Simulation summary

formula, system, theory, remark, TS distance between the Si and Sn atoms that become bonded [Å], TS distance between the C and Ge atoms that become bonded [Å], d(Si–C) at the TS (bond cleaved) [Å], lower limit of the transition-state imaginary frequency [cm^-1]
otherwise H-covered Ge(001)-2×1, "reaction SiH3CH3(g) → SiH3* + CH3* (dissociative adsorption; SiH3 goes to the Sn atom and CH3 to the Ge atom) at the two atoms of one dimer (bare Ge and bare Sn), 2.56 nm² cell", r2SCAN+rVV10, the saddle covers only part of the step, 3.50, 2.26, 2.28, 270